| Crystal | Space group | System | Functional | Remark | Density of states N(E) averaged over approximately E_F ± 0.4 eV [states/eV per atom] |
|---|---|---|---|---|---|
| Pd2Te3 | R-3m | neutral Pd interstitial, 35-atom cell | HSE06 hybrid DFT | - | 0.450 |
| SrPdAg4 | F-43m | - | HSE06 hybrid DFT | - | 0.245 |
| La₃GaO | P4/mmm, #123 | neutral interstitial Ga, 25-atom cell | r2SCAN meta-GGA | - | 0.742 |
| V5Sb4 | I4/m | W substituting for V (12-fold site), 1 in 15 | HSE06 hybrid DFT | - | 0.448 |
| Sc₂Rh₅B₂Si | P4/mbm, #127 | Ga substituting for B, 1 in 8 | DFT (PBEsol) | - | 0.284 |
| Ti₆N₅ | C2/m, #12 | neutral interstitial N, 33-atom cell | rev-vdW-DF2 | - | 0.431 |
| Ca₂Pt₇CuP₃ | I4̄m2, #119 | neutral P vacancy (5-fold site), 26-atom cell | rev-vdW-DF2 | doubtful: the cell's symmetry or starting geometry may have kept it from a lower structure | 0.537 |
| CaYRhGa | Amm2, #38 | - | rVV10 | - | 0.704 |
| NbRh₅Si | P4/mmm, #123 | Au substituting for Rh (11-fold site), 1 in 20 | HISS | - | 0.478 |
| HfMoSi₄ | P4/mmm, #123 | neutral Si vacancy (9-fold site), 24-atom cell | BEEF-vdW | - | 0.392 |
| Ba₃Ru₂BiO₉ | P3̄m1, #164 | B substituting for O (next to 1 Ru), 1 in 18 | HSE06 hybrid DFT | doubtful: the cells may differ in a second way, such as a distortion that only some of them made, so their differences needn't come from the stated change | 0.186 |
| W5MoIr5Cu | Pm | V substituting for W (site 5 of 5), 1 in 10 | r2SCAN+SOC | - | 0.610 |